| crystal | space group | method | remark | heat of formation [eV per atom] |
|---|---|---|---|---|
| monoclinic SnZnSbP | Cc | HSE06 hybrid DFT | - | -0.17 |
| trigonal WNbSSe<sub>3</sub> | P3m1 | DFT-LDA | - | -0.82 |
| NbWSeTe3 | P3m1 | rVV10 | - | -0.28 |
| orthorhombic ordered Ba<sub>0.5</sub>Sr<sub>0.5</sub>PbO<sub>2</sub> | Cmmm | MACE-MPA-0 (machine-learned potential) | - | -1.92 |
| trigonal Mn<sub>3</sub>LiS<sub>4</sub>F<sub>2</sub> | P-3m1 | MS-B86bl | doubtful: it includes the strain energy of another functional's geometry | -1.17 |
| tetragonal AlGaCaS<sub>4</sub> | P4/nbm | DFT-LDA | doubtful: it includes the strain energy of another functional's geometry | -1.37 |
| tetragonal ordered Ta<sub>0.5</sub>Nb<sub>0.5</sub>Pt<sub>2</sub>Al<sub>3</sub> | I4/mmm | optPBE-vdW | - | -0.72 |
| GeSiS4 | I-4 | PET-MAD-S 1.6 (machine-learned potential) | - | -0.60 |
| cubic InMgSrRb | F-43m | r2SCAN meta-GGA | - | 0.03 |
| Cd3ZnSe2Te2 | R3m | optPBE-vdW | - | -0.52 |
| tetragonal AgH<sub>4</sub>WNS<sub>4</sub> | I-4 | vdW-DF2 | - | -0.54 |
| tetragonal Zn<sub>2</sub>Pd<sub>4</sub>La | I4/mmm | HSE06 hybrid DFT | doubtful: it includes the strain energy of another functional's geometry | -0.80 |
| orthorhombic Ga<sub>2</sub>ScSr | Amm2 | MS2 | doubtful: it includes the strain energy of another functional's geometry | -0.39 |
| MnCo2Sn3 | Cmmm | r²SCAN+rVV10 | - | -0.05 |
| rhombohedral HfBaSb<sub>2</sub> | R-3m | r2SCAN meta-GGA | - | -0.93 |
| tetragonal WTiK<sub>2</sub>N<sub>4</sub> | I-4 | r2SCAN meta-GGA | - | -0.99 |
| rhombohedral ZnCuSr<sub>2</sub> | R3m | HSE06 hybrid DFT | - | -0.13 |
| cubic AlRu<sub>4</sub>Ge<sub>3</sub> | Im-3m | LAK | - | -0.37 |
| tetragonal Sn<sub>3</sub>AuBa | I4mm | r²SCAN+SOC | doubtful: it includes the strain energy of another functional's geometry | -0.57 |
| orthorhombic Cu<sub>2</sub>TlCsBr<sub>4</sub> | I222 | HSE06 hybrid DFT | doubtful: it relaxed to a cell whose proportions differ from the given one's by over 8% | -1.00 |
| Ca3Ag2Al | Cmmm | PET-MAD-S 1.6 (machine-learned potential) | - | -0.27 |
| monoclinic Ti<sub>2</sub>Tl<sub>2</sub>O<sub>7</sub> | C2/m | SevenNet-0 (machine-learned potential) | - | -1.98 |
| cubic AgW<sub>3</sub> | Pm-3m | SCAN | - | 0.58 |
| rhombohedral SnAuAs | R3m | OFR2 | - | 0.03 |
| trigonal ordered Cd<sub>0.2</sub>Zn<sub>0.8</sub>Te | P3m1 | AM05 | doubtful: it includes the strain energy of another functional's geometry | -0.39 |
| tetragonal ScSr<sub>2</sub>SbO<sub>6</sub> | I4/m | DFT (PBEsol) | - | -2.78 |
| orthorhombic Hg<sub>3</sub>Se<sub>2</sub>Te | Imm2 | PET-MAD-S 1.6 (machine-learned potential) | - | -0.24 |
| rhombohedral PtFrCl<sub>6</sub> | R-3m | r²SCAN-L | - | -0.91 |
| cubic AgICl<sub>6</sub> | Fm-3m | DFT-LDA | - | -0.36 |
| cubic AlPdCuZr | F-43m | DFT (PBEsol) | - | -0.61 |
| hexagonal Nb<sub>3</sub>Ti<sub>2</sub>CN<sub>4</sub> | P-6m2 | DFT-LDA | doubtful: it includes the strain energy of another functional's geometry | -1.54 |
| Sc4Zn3Mg | R-3m | optPBE-vdW | - | -0.30 |